{"compound": "MnAu₅Al", "space_group": "P4/mmm, No. 123", "system": "neutral Au-on-Mn antisite defect (Au_Mn), supercell of 28 atoms", "method": "DFT (r2SCAN)", "average DOS within approximately ±0.4 eV of the Fermi level [states/eV per atom]": 0.293, "electron spin polarization in an energy window around EF [%]": -2.27, "net spin magnetisation per cell [Bohr magnetons]": 4.601, "maximum spin magnetic moment on a single atom [Bohr magnetons]": 4.522}
{"compound": "6R-tantalum(IV) sulfide", "system": "Er substituting for Ta (Er_Ta) (site 1 of 2), 1 out of 8", "method": "rVV10", "cell length a [Å]": 3.453, "lattice parameter c [Å]": 35.72, "mean dopant–neighbour distance over the 6 closest atoms [Å]": 2.616, "lattice volume change on a per-atom basis [%]": 3.399}
{"compound": "Sc₄IrCu₂Zn(10-10) surface", "space_group": "R-3m, No. 166", "system": "d_slab = 5.3 Å", "method": "N12", "remark": "doubtful: it includes the strain energy of another functional's geometry", "surface energy per unit area [J/m²]": 1.7}
{"compound": "CoRuP2", "space_group": "P21/m", "system": "neutral P-on-Co antisite, 32-atom cell", "method": "hybrid DFT (HSE06)", "average DOS within approximately ±0.4 eV of the Fermi level [states/eV per atom]": 0.192}